Computed values

Within optB88-vdW//r²SCAN+rVV10, the reaction C5H10F3OSi* + H* → C5H11F3OSi at a full inhibitor layer of (dimethylamino)dimethyl(3,3,3-trifluoropropyl)silane (bound by SiMe2(C2H4CF3)(NMe2) + H* → SiC5H10F3* + C2H7N; 2.1 per nm²) on amorphous SiO₂ film surface with an areal OH density of 4.1/nm² (1.45 nm² supercell) (remark: r2SCAN+rVV10 missed its lab check on layers' densities and losses; one patch of a glass that a learned potential made; the reference surface relaxed to a lower form; the slab has a lower form) is found to have a reaction energy (to the adsorbed products) of 1.97 eV, a reaction energy (to the separated products) of 3.17 eV and a desorption energy of the gaseous product of 1.20 eV.
The reaction Hf(NMe2)4 → HfC8H24N4(H)* (in which the surface's O-H bond parts, with what it took from the surface in brackets; Hf(NMe2)4 = tetrakis(dimethylamido)hafnium) at a full inhibitor layer of phenylphosphonic acid (bound by PhPO3H2 + OH* → PC6H5O3* + H* + H2O; 3.3 per nm²), less one molecule per cell, on amorphous HfO₂ film surface with an areal OH density of 6.7/nm² (cell footprint 1.19 nm², gas pressure set to 10 Pa) was studied in transition-state theory on HSE06-D3(BJ)//r²SCAN+rVV10 (remark: not checked against measurements; from a constrained structure, not a true saddle; one patch of a glass that a learned potential made; the product can fall back, so it assumes a further step that takes 1 s; the top may be a constrained point on the way into the layer; with estimated vibrations), where its log10 of the net rate per site in s⁻¹, ignoring competing reactions (150 °C) equals -8.5, its log10 of the net rate per site in s⁻¹, ignoring competing reactions (250 °C) equals -10.8 and its log10 of the net rate per site in s⁻¹, ignoring competing reactions (350 °C) equals -12.4.
Within transition-state theory on rev-vdW-DF2//r²SCAN+rVV10, the reaction Mo(CO)6 → Mo(CO)5* + CO* at a full inhibitor layer of 1-hexyne (bound by BuCCH → C6H9* + ½ H2; 5.6 per nm²) on bare TiN(100) (1.78 nm² cell, gas at 10 Pa) (remark: not checked against measurements; from a constrained structure, not a true saddle; its electronic state is in doubt; the inhibitors move aside, over an unknown barrier; with estimated vibrations) is found to have a Arrhenius activation energy of the reaction from the adsorbed state (250 °C) of 4.21 eV and a log10 of the rate constant of the reaction from the adsorbed state in s⁻¹ (250 °C) of -30.0.
MoCl5 adsorbed on a full inhibitor layer of phenylphosphonic acid (bound by PhPO3H2 + OH* → PC6H6O3* + H2O; 3.6 per nm²), less one molecule per cell, on amorphous Al₂O₃ film surface with an areal OH density of 7.2/nm² (cell footprint 1.11 nm², gas pressure set to 10 Pa) was studied in transition-state theory on rev-vdW-DF2//r²SCAN+rVV10 (remark: not checked against measurements; one patch of a glass that a learned potential made; the reference layer relaxed to a lower form; the slab has a lower form; with estimated vibrations), where its log10 of the equilibrium fractional coverage by the intact molecule, ignoring reactions (400 °C) equals -8.8.
Within r²SCAN+rVV10, the reaction HfCp(NMe2)3 → C11H22HfN3* + H* (by C-H scission, on the surface's metal atoms; HfCp(NMe2)3 = (cyclopentadienyl)tris(dimethylamido)hafnium) on Ru(0001), with a quarter layer of O in hcp hollows (2×2) (1.01 nm² cell) (remark: this method missed its lab check on barriers; crowded by its periodic images) is found to have a transition-state energy (relative to the separated reactants) of -2.08 eV.
The reaction AlCl3 → AlCl2* + Cl* at a full inhibitor layer of butanethiol (bound by BuSH → C4H9S* + ½ H2; 6.1 per nm²), less one molecule per cell, on clean tungsten (110) surface (cell footprint 1.48 nm², gas pressure set to 10 Pa) was studied in transition-state theory on optB88-vdW//r²SCAN+rVV10 (remark: not checked against measurements; from a constrained structure, not a true saddle; the inhibitors move aside, over an unknown barrier; the rate leaves out the wait in a deeper state, so may be far too fast; the reference layer relaxed to a lower form; the top may be a constrained point on the way into the layer; with estimated vibrations), where its log10 of the net rate per site in s⁻¹, ignoring competing reactions (150 °C) equals -4.4, its log10 of the net rate per site in s⁻¹, ignoring competing reactions (250 °C) equals -3.6 and its log10 of the net rate per site in s⁻¹, ignoring competing reactions (350 °C) equals -3.0.
Within HSE06-D3(BJ)//r²SCAN+rVV10, bis(ethylcyclopentadienyl)ruthenium adsorbed on a full inhibitor layer of ethanol (bound by EtOH + OH* → C2H5O* + H2O; 3.4 per nm²) on model native oxide of Mo: a-MoO₃, 4.1 OH nm⁻² (1.46 nm² supercell) (remark: not checked against measurements; its electronic state is in doubt; one patch of a glass that a learned potential made) is found to have a molecular adsorption energy (negative if bound) of -0.97 eV.
Within r²SCAN+rVV10, tetrakis(dimethylamido)hafnium adsorbed on a full inhibitor layer of octylphosphonic acid (bound by OctPO3H2 + NH2* → PC8H18O3* + NH3; 4.3 per nm²), less one molecule per cell, on a-Si₃N₄ with an areal density of 4.3 per nm² for NH₂ and 4.3 per nm² for NH (1.16 nm² supercell) (remark: one patch of a glass that a learned potential made; the reference layer relaxed to a lower form; the slab has a lower form) is found to have a shortest distance from the molecule's Hf to an inhibitor's H of 3.38 Å, a height of the precursor's Hf above the undisturbed layer's top heavy atom of 2.6 Å and a net Bader charge of the adsorbed molecule of 0.02 e.